| formula | system | theory | shortest niobium–bromine distance [Å] |
|---|---|---|---|
| gaseous NbBr5⁺ | doublet, rearranged, cation of: niobium pentabromide | ωB97X-D3(BJ) | 2.320 |